| Formula | Space group | Functional | Result |
|---|---|---|---|
| Y<sub>5</sub>Ge<sub>3</sub>C | P6<sub>3</sub>/mcm | r²SCAN | unscreened Drude ħω_p 1.90 eV; minimum unscreened ħω_p over polarizations 1.09 eV; energy of the lowest plasmon mode 14.92 eV; total solar absorptance of an opaque surface 54 %; daylight transmission at 10 nm thickness 29 %; width of the hyperbolic region 0.00 eV |
| Th<sub>2</sub>ScAl<sub>3</sub> | P6<sub>3</sub>/mmc | r²SCAN | R at λ = 450 nm 67 %; R at λ = 550 nm 67 %; R at λ = 633 nm 67 %; R at λ = 650 nm 67 % |